[r2SCAN] HfZr₂N₃ (P2₁/m, no. 11): formation enthalpy = -1.93 eV atom⁻¹
[PET-OMat-S (machine-learned potential)] ordered CdS₀.₂₅Se₀.₂₅Te₀.₅ (Pm, no. 6): formation enthalpy = -0.52 eV atom⁻¹
[PBEsol+D3(BJ)] ordered Ga₀.₅Al₀.₅Sb (P3m1, no. 156): formation enthalpy = -0.05 eV atom⁻¹
[LDA] W₂Si₃C₅ (I4̄m2, no. 119): formation enthalpy = 0.18 eV atom⁻¹
[SevenNet-l3i5 (machine-learned potential)] Ca6SnGeO2 (P4/mmm): formation enthalpy = -1.60 eV atom⁻¹
[PBEsol] Sn₃SSe₅ (P3m1, no. 156) (remark: doubtful: it includes the strain energy of another functional's geometry): formation enthalpy = -0.36 eV atom⁻¹
[rSCAN] CoNi₂Si₆ (Immm, no. 71) (remark: doubtful: it includes the strain energy of another functional's geometry): formation enthalpy = -0.40 eV atom⁻¹
[SCAN] ordered Ta₀.₅Nb₀.₅C (P3̄m1, no. 164) (remark: doubtful: it includes the strain energy of another functional's geometry): formation enthalpy = -0.65 eV atom⁻¹
[LDA] Zr₂AgCuSi₄ (P4̄m2, no. 115): formation enthalpy = -0.50 eV atom⁻¹
[optB88-vdW] spinel Y2CdS4 (Fd-3m): formation enthalpy = -1.95 eV atom⁻¹
[r2SCAN] NaFeF₃ (Cmcm, no. 63), spins ferromagnetic (remark: doubtful: it includes the strain energy of another functional's geometry): formation enthalpy = -2.61 eV atom⁻¹
[LDA] LiCuH₂ (I4̄2d, no. 122) (remark: doubtful: it includes the strain energy of another functional's geometry): formation enthalpy = -0.29 eV atom⁻¹
[PBE] Nb₂TaMoP₄ (P6̄m2, no. 187): formation enthalpy = -0.91 eV atom⁻¹
[SevenNet-l3i5+D3(BJ) (machine-learned potential)] Ti2N2S (Cmc21): formation enthalpy = -1.28 eV atom⁻¹
[MACE-MPA-0 (machine-learned potential)] Al6O (R-3m): formation enthalpy = -0.45 eV atom⁻¹
[PBE] GeSi₂C₃ (Cm, no. 8) (remark: doubtful: it includes the strain energy of another functional's geometry): formation enthalpy = 0.63 eV atom⁻¹